Simulation summary

compound  space group  system  method  remark  result
wurtzite AlN with 4.17% Mg and 4.17% Sn on the cation sublattice  -  zero external stress, single Al44Mg2Sn2N48 SQS cell, concerted ferroelectric switching via layered hexagonal geometry  PBEsol  the same calculation in r2SCAN+rVV10 missed its lab check; real films switch at far lower fields  intrinsic coercive field from the path's steepest slope (forward) 26.5 MV/cm; intrinsic coercive field from the path's steepest slope (backward) 26.5 MV/cm
gas-phase reaction AlMe2(OH) → AlMe2 + OH  -  -  PBE0-D3(BJ)  -  Al-O distance to the leaving ligand in the reactant 1.705 Å; total Wiberg-Mayer bond order to the leaving ligand 0.83; relaxed force constant of the bond that breaks 384 N/m; Bader charge on the leaving ligand in the reactant -0.85 e; electronic dissociation energy to unrelaxed fragments 538 kJ/mol
SrF2(111)  -  ligand transfer F* + Al(CH3)3 → CH3* + AlF(CH3)2, which hands CH3 to a top Sr atom (originally bonded to 7 F), simulation cell with a 1.29 nm² cross-section parallel to the surface  ωB97M-V//r2SCAN+rVV10  not checked against measurements; the ligand ends on another atom  reaction energy (from the separated reactants to the separated products) 1.02 eV
hydroxylated α-Al2O3(0001) slab bearing 15.3 bridging OH per square nanometer of surface  -  band of the antisymmetric deformation of CH3 bonded to Si (mixed with the antisymmetric deformation of CH3 bonded to N; 4 modes per cell) at the reacting site after the step O-H* + SiMe2(NMe2)2 → O-SiMe2(NMe2)* + HNMe2, cell covering 1.4 square nanometres  r2SCAN+rVV10  the product may have lower forms  share of the named motion in the band 74 %
In0.25Ga0.75N (000-1) face covered with adsorbed hydrogen  -  reaction Mg(C5H5)2(g) + H* → MgC5H5* + C5H6(g) (exchange with a surface group; the molecule's C atom bonds to the surface group's H atom, and the rest of the molecule stays on the surface) at a surface N atom, 3/4 ML H, 1.11 nm² supercell  RPBE//r2SCAN+rVV10  not checked against measurements; one random arrangement of the alloy  adsorption energy before reaction (negative if bound) 0.22 eV; reaction energy (from the separated reactants to the separated products) 0.36 eV; reaction energy (from the separated reactants to the adsorbed products, before desorption) 0.54 eV; desorption energy of the gaseous product -0.18 eV
α-GaN  -  iron substitutional on gallium, charge 0, spin 5/2, about C3v symmetry, nucleus: Ga with 4 N at 1.94 to 1.95 Å, 3.19 Å from the atom with the most spin, mean of 6 alike  DD-PBE0 on HSE06 geometries  the sign means little, as η is near 1  quadrupole coupling eQVzz/h of ⁶⁹Ga -1.92 MHz
lone Al atom on unsupported monolayer 1H-MoS2 with one S vacancy on the upper face, under 6% in-plane biaxial tension  -  -  rev-vdW-DF2 on r2SCAN+rVV10 geometries  not checked against measurements; from below, a trap on the path costs more to leave; assumes that the spin changes freely  barrier to pass through the sheet from where it lands (from above) 2.68 eV; barrier to pass through the sheet from where it lands (from below) 1.50 eV
Mo(110), with half a layer of O in threefold hollows (2×1)  -  F atom (bonded to C; one of 3 alike) of intact adsorbed hexafluorobutadiene, coverage 0.89 per nm²  PBEsol ΔSCF on r2SCAN+rVV10 geometries  not checked against measurements; a bond of the surface opens  core-level F 1s binding-energy shift (relative to F bonded to C in gaseous C4F6, 1.31 Å from its heavy neighbour, after adding the adsorbate-free surface's work function) -3.61 eV
4H-SiC  No. 186  sulfur substitutional on carbon, lowest-energy structure taken separately for each charge  HSE06  not checked against measurements  lowest principal value of the elastic dipole (positive if it expands the crystal) (charge +2, Fermi level at the valence band top) 8.0 eV; middle principal value of the elastic dipole (positive if it expands the crystal) (charge +2, Fermi level at the valence band top) 16.8 eV; highest principal value of the elastic dipole (positive if it expands the crystal) (charge +2, Fermi level at the valence band top) 16.8 eV
amorphous Ta2O5 with 4.7 OH per nm², carrying the product of Mo(CO)6 → Mo(CO)5* + CO  -  reaction Mo(CO)5* + H2 → Mo(CO)4(H2)* + CO, 1.27 nm² cell, gas at 10 Pa  transition-state theory on optB88-vdW//r2SCAN+rVV10  not checked against measurements; one patch of a glass that a learned potential made; the adsorbed and transition states count from slightly different forms of the surface; the ligand could probably leave far faster unaided; the reference surface relaxed to a lower form; the saddle may be that of another motion; the slab has a lower form  log10 of the net rate per site in s⁻¹, ignoring competing reactions (150 °C) -5.8; log10 of the net rate per site in s⁻¹, ignoring competing reactions (250 °C) -3.6; log10 of the net rate per site in s⁻¹, ignoring competing reactions (350 °C) -2.1; log10 of the net rate per site in s⁻¹, ignoring competing reactions (450 °C) -1.0
gas-phase reaction SrCp2 + HF → SrCpF + CpH  -  -  PBE0-D3(BJ)  not checked against measurements  reaction enthalpy at 298 K 3.4 kJ/mol; reaction entropy at 298 K and 1 bar 22 J/(mol K)
gas-phase reaction Si(iBu)4 → SiH(iBu)3 + Me2C=CH2  -  -  PBE0-D3(BJ)  -  magnitude of the transition state's imaginary frequency 783 cm-1; C-H distance in the transition state (breaking bond) 1.448 Å; Si-C distance in the transition state (breaking bond) 2.274 Å; Si-H distance in the transition state (forming bond) 1.617 Å